{"compound": "Zr6AlC4", "space_group": "P21/m", "system": "Cd substituting for Al, 1 in 4", "method": "r²SCAN+SOC", "density of electronic states g(E) within roughly 0.4 eV on either side of the Fermi level [states/eV per atom]": 0.349}
{"compound": "rhombohedral Sc2In2S", "space_group": "R-3m", "method": "PET-MAD-S 1.6 (machine-learned potential)", "E_f [eV per atom]": -1.0}
{"compound": "tetragonal Zr4RuPd", "space_group": "P4/mmm", "system": "neutral Pd vacancy, 24-atom cell, μ_i = μ_i(pure element)", "method": "GGA-PBEsol", "defect formation energy [eV]": 2.3}
{"compound": "orthorhombic Ag2HgSnSe4", "space_group": "Pmn21", "method": "mBJ", "computed max. energy gap near E_F [eV]": 0.425, "computed energy gap between occupied and unoccupied states [eV]": 0.425}
{"compound": "monoclinic InGaAl6Sb8", "space_group": "Cm", "method": "DFT-LDA", "remark": "doubtful: it includes the strain energy of another functional's geometry", "enthalpy of mixing ΔH_mix from the P3m1 end members InAl3Sb4 and GaAl3Sb4 [meV atom⁻¹]": -0.473}
{"compound": "tetragonal MgCdZnO3", "space_group": "P-4m2", "system": "neutral Zn vacancy, cell size N_atoms = 48", "method": "mBEEF", "computed max. energy gap near E_F [eV]": 0.752, "computed energy gap between occupied and unoccupied states [eV]": 0.416}
{"compound": "monoclinic RbNa4I5", "space_group": "C2/m", "system": "neutral I-on-Na antisite defect (site 1 of 2), cell size N_atoms = 30", "method": "r²SCAN", "avg. 1NN radial relaxation around the defect (+ outward, − inward) [Å]": 0.232, "maximum atomic displacement in the host lattice [Å]": 0.573}
{"compound": "TaNi4Al5", "space_group": "P4/mmm", "system": "(110) surface, 8.0 Å film", "method": "HSE12s", "remark": "doubtful", "density of electronic states g(E) within roughly 0.2 eV on either side of the Fermi level [states/eV per atom]": 0.424}
{"compound": "tetragonal YNi3Si3", "space_group": "I4/mmm", "system": "Au at the Ni position (5-fold site), substitution level 1/12", "method": "r²SCAN", "unit-cell parameter a [Å]": 3.956, "lattice parameter c [Å]": 24.91, "mean dopant–neighbour distance over the 5 closest atoms [Å]": 2.497, "relative change in volume per atom [%]": 2.609}
{"compound": "Ni2CuIn2", "space_group": "P3m1", "system": "(11-20) surface, 8.4 Å film", "method": "r²SCAN+rVV10", "density of electronic states g(E) within roughly 0.2 eV on either side of the Fermi level [states/eV per atom]": 0.593}
{"compound": "orthorhombic MgInBr3 (001)", "space_group": "Pnma", "system": "7.6 Å thick layer", "method": "r²SCAN", "CBM depth below vacuum [eV]": 2.8}
{"compound": "SnSeCNF", "space_group": "Pnma", "method": "B3LYP", "computed electronic band gap [eV]": 3.7}
{"compound": "HfZrSnS6", "system": "Ti at the Sn position in a sheet, substitution level 1/4", "method": "HSE", "VBM depth below vacuum [eV]": 7.2}
{"compound": "trigonal NbSi4C5", "space_group": "P3m1", "system": "neutral Si vacancy (site 4 of 4), cell size N_atoms = 70", "method": "MS1", "density of electronic states g(E) within roughly 0.4 eV on either side of the Fermi level [states/eV per atom]": 0.280}
{"compound": "La2IrAg", "space_group": "R-3m", "method": "r²SCAN+SOC", "volume [Å³/atom]": 29}
{"compound": "rhombohedral Ba2CaBiO6 (11-20)", "space_group": "R-3", "system": "9.2 Å thick layer", "method": "HSE", "electron work function [eV]": 6.5}
{"compound": "Cs3KS2", "space_group": "P-4m2", "system": "neutral Cs-on-K antisite, 24-atom cell", "method": "evGW0@r²SCAN", "computed max. energy gap near E_F [eV]": 3.380, "computed energy gap between occupied and unoccupied states [eV]": 3.380}
{"compound": "monoclinic Be2Sn2PAs3", "space_group": "C2", "method": "WC", "remark": "doubtful: it includes the strain energy of another functional's geometry", "E_f [eV per atom]": -0.2}
{"compound": "BaIrRhCu", "space_group": "R3m", "method": "r²SCAN", "E_f [eV per atom]": -0.2}
{"compound": "cubic Nb3Ga2C", "space_group": "P4132", "method": "GGA-PBEsol", "speed of sound (longitudinal, polycrystalline) [km/s]": 6.516, "transverse elastic wave velocity in the polycrystal [km/s]": 3.654, "θ_D from the mean sound velocity [K]": 498.0}
{"compound": "karrooite (MgTi2O5)", "space_group": "Cmcm", "system": "W at the Mg position, substitution level 1/6", "method": "r²SCAN+D3(BJ)-ATM", "substitutional energy [eV]": 5.1}
{"compound": "Al2O3", "space_group": "Pbcn", "system": "Pb substituting for Al, 1 in 16", "method": "HSE", "remark": "doubtful: it includes the strain energy of another functional's geometry", "substitutional energy [eV]": 8.8}
{"compound": "trigonal Al2B2P3As (11-20)", "space_group": "P3m1", "system": "5.3 Å thick layer", "method": "HSE", "computed minimum direct band gap [eV]": 0.907}
{"compound": "tetragonal RbNaS (100)", "space_group": "P4/nmm", "system": "4.7 Å thick layer", "method": "GGA-PBEsol", "surface energy [J/m2]": 0.3}